Computed values

formula; symmetry; method; remark; electron-phonon coupling λ with 0.05 electrons per atom in r2SCAN; logarithmic mean energy of the phonons that couple with 0.05 electrons per atom in r2SCAN [meV]; superconducting temperature by anisotropic theory with 0.05 electrons per atom in r2SCAN [K]; superconducting temperature with 0.05 electrons per atom in r2SCAN [K]; measured
Sr3SiO; Pnma; r2SCAN; -; 0.178; 13.5; 0.0; 0.0; -
InScTe3; Cmc21; r2SCAN; -; 0.24; 9.3; 0.0; 0.0; -
BiSb3Te6; R-3m; r2SCAN; the doped crystal may be unstable; 0.86; 9.3; 6.0; 5.7; -
Bi2TeS2; R3m; r2SCAN; -; 0.45; 6.9; 0.5; 0.4; -
MoTe2; P63/mmc; r2SCAN; -; 0.42; 11.1; 0.9; 0.6; MoTe2 (Td, Pmn21): superconducting temperature = 2.5 K (exfoliated bilayer)
alpha-GeSe; Pnma; r2SCAN; the doped crystal may be unstable; 0.59; 10.7; 2.6; 2.5; -
Sn3Bi2Se6; R-3m; r2SCAN; -; 0.43; 6.8; 0.4; 0.4; -
Dy2O2Te; I4/mmm; r2SCAN; -; 0.081; 20.9; 0.0; 0.0; -